According to r²SCAN+D3(BJ), C4H3BrN2 [P21/c] (at 2 GPa) has a hole eff. mass (directional harmonic avg.) of 1.514 m_0. At the TASK level, fluorosilane [P2_1/c] (shear strain of +0.75% between the [001] and [010] directions) (remark: doubtful) shows a hole eff. mass (directional harmonic avg.) of 3.034 m_0.